Formula	Symmetry	Functional	Remark	Result
AuCuPb2O4	P4/mmm	optB86b-vdW	-	near-Fermi-level density of states (DOS, window half-width ≈ 0.2 eV) 0.462 states/eV per atom
hexagonal FeInO3	-	DFT (PBEsol)	not the ground state	near-Fermi-level density of states (DOS, window half-width ≈ 0.2 eV) 0.698 states/eV per atom; DOS spin polarization near EF -79.56 %; max. atomic spin moment ms 2.291 Bohr magnetons